Calculated properties

CHCHCHCHCHO adsorbed on Ru(0001)
functional: r²SCAN+rVV10//rev-vdW-DF2
remark: the same calculation in rev-vdW-DF2 missed its lab check
formation energy taking CH4(g), H2O(g) and H2(g) as reference states: 4.26 eV

a single Rh adatom at a B step (with a triangular microfacet), with Ge in every second site of its edge, of Rh(111)
functional: r²SCAN+rVV10
remark: this method missed its lab check on metal adatoms; the adatom is metastable, as it's lower once it enters or rearranges the surface; the slab's magnetism may be an artefact; the added element's arrangement is assumed
adatom binding energy at the foot of the step, relative to the free atom (negative if bound): -5.042 eV